Computed values

cubic aluminum (Al) (space group #225), substitutional Sn solute on the Al site at a coherent (111) twin boundary by r2SCAN (VASP) -> defect relaxation volume away from the fault, in the bulk-like region 10.8 Å3
wurtzite GaN (space group P63mc), Ca on Ga's site, in its lowest form at each charge by HSEsol (remark: not checked against measurements) -> relaxation volume in charge state -1 with the Fermi level at the valence band maximum 10.8 Å3, charge-state -1 relaxation volume, Fermi level pinned to the conduction band edge 4.9 Å3, change in formation energy per unit tensile biaxial strain in the (001) plane for charge state -1 with the Fermi level at the valence band maximum -221 meV/%, strain sensitivity of the charged-state formation energy at the VBM, q = -1, uniaxial tensile stress along [100], signed per unit tensile strain -74 meV/%
diamond-cubic Ge (space group Fd-3m), Mg on Ge's site, in its lowest form at each charge by r²SCAN -> relaxation volume in charge state -1 with the Fermi level at the valence band maximum 11.0 Å3, charge-state -1 relaxation volume, Fermi level pinned to the conduction band edge 3.5 Å3, change in formation energy per unit tensile biaxial strain in the (001) plane for charge state -1 with the Fermi level at the valence band maximum -64 meV/%, lowest slope of formation energy vs. tensile strain among defect orientations, uniaxial stress along [110], charge -1, Fermi level at the valence band maximum -55 meV/%, max ∂E_form/∂ε for [110] uniaxial stress, tension positive, maximum taken over orientations, charge state q = -1, ε_F = VBM -8 meV/%
theta-Al2O3 (space group C2/m), F on O's site, in its lowest form at each charge by HSE06 (remark: not checked against measurements) -> relaxation volume in charge state -1 with the Fermi level at the valence band maximum 6.6 Å3, charge-state -1 relaxation volume, Fermi level pinned to the conduction band edge -0.7 Å3, change in formation energy per unit tensile biaxial strain in the (001) plane for charge state -1 with the Fermi level at the valence band maximum -226 meV/%, strain sensitivity of the charged-state formation energy at the VBM, q = -1, uniaxial tensile stress along [100], signed per unit tensile strain -25 meV/%